Computed values

Formula; Symmetry; Functional; Result
C₁₆H₁₂Br₂N₄Zn; P-1; r²SCAN+rVV10; "average atomic basin volume of zinc from Bader analysis 12.6 Å3; average atomic basin volume of carbon from Bader analysis 10.4 Å3; average atomic basin volume of nitrogen from Bader analysis 14.1 Å3; average atomic basin volume of hydrogen from Bader analysis 6.4 Å3; average atomic basin volume of bromine from Bader analysis 41.9 Å3"
SnV₄Se₈ (tin vanadium selenide); F-43m; r²SCAN; "average atomic basin volume of tin from Bader analysis 22.2 Å3; average atomic basin volume of vanadium from Bader analysis 10.7 Å3; average atomic basin volume of selenium from Bader analysis 28.5 Å3"
Sr3Mn2O7; I4/mmm; r²SCAN+U; "principal EFG component Vzz at the Mn site -2.27 ×10²¹ V/m²; manganese electric field gradient (EFG) asymmetry parameter 0.01; Mn quadrupolar coupling magnitude 18.1 MHz; position of the highest-frequency peak in the manganese NQR spectrum 5.43 MHz"
Nb2F5; Im-3m; r²SCAN; "fully spin-polarised energy range at the top of the valence band 1.10 eV; width of the fully spin-polarized energy window above the CBM 0.91 eV"